r²SCAN+rVV10 predicts that Mg3CrGa12As16 (I-43m) has a magnetic moment of 0.00 μB/atom. DFT-r2SCAN predicts that W7Re2B4C7 (Pmm2) has a magnetic moment of 0.00 μB/atom. DFT-r2SCAN predicts that Hf2N2Po (Immm) has a magnetic moment of 0.00 μB/atom. DFT-r2SCAN gives Sc5Ta3N10 (C2/m) a magnetic moment of 0.00 μB/atom. r²SCAN+U predicts that Li2FeAlO4 (I-4) has a magnetic moment of 0.00 μB/atom. r²SCAN+rVV10 predicts that AlSbTe3 (R3m) has a magnetic moment of 0.00 μB/atom. r²SCAN+rVV10 gives AgMg3Pd(PO4)3 (Imma) a magnetic moment of 0.00 μB/atom. DFT-r2SCAN gives La3AlTe6 (Cmc21) a magnetic moment of 0.00 μB/atom. DFT-r2SCAN gives Ti29N32 (Pmm2) a magnetic moment of 0.00 μB/atom. DFT-r2SCAN predicts that CsHfReN4 (R-3m) has a magnetic moment of 0.00 μB/atom. DFT-HSE06 predicts that BaLa6O4(PO4)4 (P-1) has a magnetic moment of 0.00 μB/atom. r²SCAN+D4 gives bismuth trioxide (P2/c) a magnetic moment of 0.00 μB/atom.